Computed values

crystal	system	functional	remark	2D density of O(film)···Mo(electrode) close contacts [per nm²]	min. contact length (film O to electrode Mo) [Å]	average O–Mo contact length (O in the film, Mo in the electrode) [Å]	2D density of W(film)···Mo(electrode) close contacts [per nm²]	min. contact length (film W to electrode Mo) [Å]	average W–Mo contact length (W in the film, Mo in the electrode) [Å]
a shorted capacitor of polar (Pca21) Hf0.5Zr0.5O2 (001) between Mo(110) electrodes	8 cation planes thick, ordered alloy, bcc Mo strained to fit the film, abrupt single-domain model, polarization counted from cubic fluorite, with W in place of all the outermost cations and 1 O added for each outermost cation at its top interface, polarized away from the top interface, at the interface that the polarization points away from	r²SCAN+rVV10	not checked against measurements; the film became distorted at an interface; the film reconstructed here	26.5	2.03	2.18	24.0	2.76	3.26